First-principles data

DFT (r2SCAN) gives PdRhTeO6 [P-31c, trigonal] a magnitude of the spin contribution to the palladium magnetic moment in the presence of SOC of 0.69 μB.

DFT (r2SCAN) predicts that MgPdPt3 [P2_1/m, monoclinic] has a D(E_F) with spin-orbit interaction of 0.76 per eV per atom.

DFT (r2SCAN) predicts that Fe2NiPd [P4/mmm, tetragonal] has an on-site magnetic moment m_Fe of 3.10 μB, an on-site magnetic moment m_Ni of 0.86 μB and an on-site magnetic moment m_Pd of 0.33 μB.

DFT (r2SCAN) gives Ca2Zn6Si3 [P-62m, hexagonal] a reflectance at a wavelength of 450 nm of 57 %, a reflectance at a wavelength of 550 nm of 52 %, a reflectance at a wavelength of 633 nm of 48 % and a reflectance at a wavelength of 650 nm of 47 %.

DFT (r2SCAN) predicts that Y3AgIn5 [P-62m, hexagonal] has an average QTAIM atomic volume of Y of 18.1 Å3, an average QTAIM atomic volume of Ag of 24.1 Å3 and an average QTAIM atomic volume of In of 28.7 Å3.

DFT (r2SCAN) predicts that Mg3MnCo8 [R3m, rhombohedral] has a B_0 of 135 GPa.

DFT (r2SCAN) predicts that Co7Rh [P-6m2, hexagonal] has a DOS at the Fermi level of 0.75 per eV per atom.

r2SCAN+rVV10 gives Rb4Ce3DyS8 [R-3m] a d_NN(Dy–S) of 2.79 angstrom, a d_NN(Ce–S) of 2.86 angstrom and a d_NN(Rb–S) of 3.32 angstrom.

r2SCAN+rVV10 predicts that Fr2UTe4 [I4/mmm, tetragonal] has a volume per atom of 48 A^3/atom.

DFT (r2SCAN) gives potassium Kurrol's salt (KPO3) [P21/c] a number of 3p electrons per potassium atom in filled states of 6.0, a potassium 3p band centre (filled states only, valence band top at zero) of -10.57 eV, a number of 3p electrons per phosphorus atom in filled states of 1.2, a phosphorus 3p band centre (filled states only, valence band top at zero) of -5.12 eV, a number of 2p electrons per oxygen atom in filled states of 5.0 and an oxygen 2p band centre (filled states only, valence band top at zero) of -2.43 eV.

r2SCAN+rVV10 shifted to the HSE06 gap gives C14H14N4O3 [P-1, triclinic] a refractive index at 589 nm in a direction 27° from the b axis of 1.55, a real part of the refractive index at 589 nm with the electric field 45° off the a axis of 2.09 and a n (λ = 589 nm, E at 30° to c) of 2.60.

DFT (r2SCAN) predicts that InPuOS2 [P4/nmm] has a D(E_F) with spin-orbit interaction of 0.52 per eV per atom.